Q: What does the study of adsorption in HSE06+D4 (starting from r²SCAN's structures) give for the (100) surface of NaBiCl4 (space group P2/c) (slab: large)?
A: The N₂ adsorption energy (HSE06+D4) is -0.07 eV.